DFT results

Within HSE06@PBE, a freestanding sheet of ordered Sn0.5Ge0.5Se (Pmc2_1, #26) (number of layers: 2) is found to have a theoretical Eg^dir of 1.502 eV.
W4PS5Se2 (Cm, #8) (middle impurity pair) was studied in PBE+D3(BJ), where its minimum P–P separation equals 4.550 angstrom.
The (11-20) surface of InGaAlAs3 (P3m1) (6.2 Å film) was studied in HSE06, where its theoretical energy gap equals 1.03 eV.
a TiSiO4(100) slab (Cmmm, #65) (9.4 Å thin film) was studied in PBEsol+U, where its ionisation energy equals 7.56 eV.
A freestanding sheet of CuCl (P4_2/ncm, #138) (number of layers: 4) was studied in r2SCAN+rVV10, where its ionisation energy equals 5.96 eV.
TaWMo2Ge4Si4 (Imm2, #44) was studied in WC, where its theoretical energy gap equals 0.00 eV.
Within HSE06, a GaAlPSb(11-20) slab (P3m1, #156) (8.2 Å thin film) is found to have an ionisation energy of 5.44 eV.
an InGaNAs(11-20) slab (R3m, #160) (5.6 Å thin film) was studied in GGA-PBE, where its ionisation energy equals 4.94 eV.
In4Ga2Al2SbAs7 (Amm2, #38) was studied in PBE+D3 (remark: doubtful: it includes the strain energy of another functional's geometry), where its E_form equals -0.29 eV/atom.
a MoGaSi(0001) slab (P3_212, #153) (6.6 Å thin film) was studied in GGA-PBE, where its ⟨dNN⟩ equals 2.585 angstrom, its slab thickness d between the centres of the outermost atoms equals 4.727 angstrom and its minimum atomic pair distance r_min equals 2.492 angstrom.
Within r²SCAN, a Ti2CN(11-20) slab (R-3m, #166) (9.0 Å thin film) is found to have a surface energy per unit area of 3.44 J m⁻².
Ge3CSi4O16 (C2, #5) was studied in GGA-PBE, where its average distance from Ge to its 4 nearest neighbors equals 1.754 angstrom and its average distance from C to its 4 nearest neighbors equals 1.394 angstrom.
Neutral v_Si in ordered Sn0.5Si0.5S2 (P-4m2, #115) (24-atom supercell) was studied in PBE+D3(BJ), where its average outward breathing displacement of the defect's nearest neighbours equals -0.340 angstrom and its maximum change in position of a host atom equals 0.477 angstrom.
The (100) surface of IrCo2Pt (I-4m2) (3.7 Å film) was studied in GGA-PBEsol, where its mean density of states in a window of roughly ±0.2 eV centred on EF equals 1.569 states/eV per atom, its spin polarization near EF equals -47.17 % and its maximum local spin moment equals 2.033 Bohr magnetons.
TiSnSe4 (C2/m) was studied in PBE+D3(BJ), where its E_form equals -0.68 eV/atom.
a GeSi5(100) slab (I-4m2, #119) (H-passivated thin film, t = 3.9 Å) was studied in GGA-PBEsol, where its electron affinity (EA) equals 3.02 eV.